{"compound": "L12 FePt3", "space_group": "Pm-3m", "system": "at 10 GPa", "method": "PBEsol+DMFT", "remark": "not the ground state", "calculated electronic band gap [eV]": 0.00}
{"compound": "Sr2ZrPbO6", "space_group": "P21/c", "method": "r2SCAN", "avg. NN distance at the Pb site (6 neighbors) [angstrom]": 2.175}
{"compound": "V3Mn2ReCo3Pt3", "space_group": "P-1", "system": "+1.5% biaxial strain in the (100) plane", "method": "PBEsol", "remark": "doubtful", "cell volume per atom [Å³/atom]": 12.7}
{"compound": "Au4AgCuAl2", "space_group": "R-3m", "method": "EAM (force field)", "cell volume per atom [Å³/atom]": 16.6}